Simulation summary

| Compound | Symmetry | Method | Result |
|---|---|---|---|
| Sc₅BSe₄ | #87 | r2SCAN meta-GGA | stiffness matrix element C11 159 GPa; stiffness matrix element C12 43.8 GPa; stiffness matrix element C13 34.9 GPa; stiffness matrix element C33 217 GPa; stiffness matrix element C44 51.1 GPa; stiffness matrix element C66 52.5 GPa |
| scheelite-type NaIO₄ | - | r2SCAN meta-GGA | stiffness matrix element C16 -4.0 GPa |
| BaLa2IrO6(O2) | P2/m | r2SCAN meta-GGA | stiffness matrix element C11 186 GPa; stiffness matrix element C12 80.1 GPa; stiffness matrix element C13 84.4 GPa; stiffness matrix element C22 254 GPa; stiffness matrix element C23 72.7 GPa; stiffness matrix element C33 180 GPa |
| Y3Rh2Ga4 | C2/m | r2SCAN meta-GGA | stiffness matrix element C46 -4.9 GPa |